Computed values

The F-Nb pair (F_i–Nb_Hf) in monoclinic hafnium(IV) oxide (charge -2, spin 1, about C1 symmetry, nucleus: Hf with 7 O at 2.00 to 2.32 Å, 3.8 Å from the atom with the most spin) was studied in DD-PBE0 on HSE06 geometries, where its net spin on the atom (in its Voronoi cell) equals 0.015 electrons.

Substitutional Co on the Hf site (Co_Hf) in hafnium zirconate (space group Pc, #7) (polar orthorhombic phase, Hf and Zr in alternate (001) planes, charge 0, spin 5/2, about C1 symmetry, nucleus: Hf with 7 O at 2.01 to 2.35 Å, 3.97 Å from the atom with the most spin) was studied in hybrid DFT (HSE06) (remark: a lower, rearranged state exists), where its net spin on the atom (in its Voronoi cell) equals -0.009 electrons and its net d spin on the atom (in its PAW sphere) equals -0.008 electrons.

The Se-Bi pair (Se_Si–Bi_Si) in elemental silicon (charge 0, spin 1/2, about C3v symmetry, nucleus: Bi with 3 Si at 2.62 to 2.63 Å and 1 Se at 3.16 Å, part of the defect, 3.86 Å from the atom with the most spin) was studied in hybrid DFT (HSE06) (remark: probably depends on the cell's size), where its net spin on the atom (in its Voronoi cell) equals 0.008 electrons, its net s spin on the atom (in its PAW sphere) equals 0.002 electrons, its net p spin on the atom (in its PAW sphere) equals -0.001 electrons and its net d spin on the atom (in its PAW sphere) equals 0.001 electrons.

Within DD-PBE0 on HSE06 geometries, substitutional Tc (Tc_C) in cubic carbon (space group Fd-3m, #227) (charge 0, spin 1/2, about D2d symmetry, nucleus: Tc with 12 C at 1.83 to 2.59 Å, part of the defect and with the most spin) is found to have a net spin on the atom (in its Voronoi cell) of 0.769 electrons.

Within r2SCAN on HSE06 geometries, the F-Ti pair (F_i–Ti_Zr) in monoclinic zirconium(IV) oxide (charge -2, spin 1/2, about C1 symmetry, nucleus: Ti with 7 O at 1.97 to 2.44 Å, part of the defect and with the most spin) is found to have a net spin on the atom (in its Voronoi cell) of 0.869 electrons.

Within r2SCAN on HSE06 geometries, Al on Si's site next to interstitial K in alpha-quartz SiO2 (space group P3221) (charge +1, spin 1/2, about C1 symmetry, nucleus: Si with 4 O at 1.59 to 1.67 Å, 1.67 Å from the atom with the most spin) (remark: HSE06, which gave the structure, may spread the hole too far) is found to have a net spin on the atom (in its Voronoi cell) of -0.007 electrons.

Within DD-PBE0 on HSE06 geometries, Os on Ti's site in rutile TiO2 (space group P42/mnm) (charge +2, spin 1, about C2h symmetry, nucleus: Os with 6 O at 1.87 to 1.95 Å, part of the defect and with the most spin) is found to have a net spin on the atom (in its Voronoi cell) of 1.263 electrons.

N on C's site next to a vacancy of Si in 3C-SiC (space group F-43m) (3C polytype, charge -1, spin 1, about C3v symmetry, nucleus: Si with 4 C at 1.82 to 1.91 Å, 1.82 Å from the atom with the most spin, mean of 3 alike) was studied in PBEsol on HSE06 geometries, where its net spin on the atom (in its Voronoi cell) equals 0.008 electrons.